Computed values

[scalar-relativistic r2SCAN] neutral Lu atom interacting with a neutral Hg atom in vacuum, lowest electronic state found, classical scattering by the repulsive part of the potential, by centre-of-mass energy (remark: not checked against measurements): momentum-transfer cross section at 100 eV = 5.59 Å², momentum-transfer cross section at 300 eV = 3.66 Å², momentum-transfer cross section at 1000 eV = 2.19 Å², momentum-transfer cross section at 3000 eV = 1.29 Å²